Formula  Space group  System  Method  Remark  Result
cubic BaTiO3  -  (211) face, half a layer of O termination above BaTiO, from the bulk band edges  hybrid DFT (HSE06)  -  ionization potential 6.80 eV
BaGd2O4  Fd-3m  (111) surface, ending in half a plane of Gd over Ba  DFT (r2SCAN)  -  surface energy γ 1.12 J m⁻²
WC-type MoP  -  (0001) face, P termination above Mo  DFT (r2SCAN)  -  electron work function 5.69 eV
Ba2SiP2  P21/c  (010) face, Ba termination above Ba and 2 P, from the bulk band edges  r²SCAN+rVV10  -  ionization potential 2.26 eV
Mg2AsN3  Cmc21  neutral V_{As}, As-rich  DFT (r2SCAN)  ends as N on As's site beside a vacancy of N  formation energy before relaxation 10.60 eV; ΔM_net 1 Bohr magnetons
CsCl-type LuCd  Pm-3m  (111) face, half a layer of Cd termination above Lu  DFT (r2SCAN)  -  surface energy γ 1.32 J m⁻²
anti-Ruddlesden–Popper Ca4Bi2O  -  N_{O}  hybrid DFT (HSE06)  -  ε(-/0) − E_v 0.00 eV; E_c − ε(-/0) 1.43 eV
Ba2SrAs4  Fdd2  N_{As}, site 16b at 0.09 0.33 1.0  hybrid DFT (HSE06)  -  ε(0/+) − E_v 0.33 eV; E_c − ε(0/+) 0.85 eV